Calculated properties

crystal; symmetry; functional; remark; Voigt–Reuss–Hill shear modulus [GPa]; isotropic Young's modulus in the Voigt–Reuss–Hill (VRH) scheme [GPa]; elastic constant C11 [GPa]; elastic constant C12 [GPa]; elastic constant C13 [GPa]; elastic constant C33 [GPa]
NaKTaNbO6; R3; SevenNet-l3i5 (machine-learned potential); doubtful; 29.28; 81.98; 229.2; 107.5; 86.59; 214.4
Zn5CaO6; R3; SevenNet-0 (machine-learned potential); -; 32.72; 89.50; 166.5; 105.4; 85.53; 139.4